According to DFT-PBEsol, PdPt2Te6 in R-3 has a mean density of states in a window of roughly ±0.4 eV centred on EF of 0.439 states/eV per atom, a G_Hill of 36.07 GPa, a VRH Young's modulus of 91.92 GPa, a highest phonon frequency at q = 0 for the cell used in the calculation of 180.8 cm^-1, a PdTe2–PtTe2 mixing energy (P-3m1 endmembers as reference) of 2.136 meV per atom and a Hill-averaged Poisson ratio of 0.274. According to MACE-MPA-0 (machine-learned potential), AsCaSn2 in P4/mmm has a G_Hill of 13.16 GPa, a VRH Young's modulus of 35.99 GPa, an elastic modulus C11 of 70.32 GPa, an elastic modulus C12 of 41.82 GPa, an elastic modulus C13 of 33.91 GPa and an elastic modulus C33 of 54.60 GPa.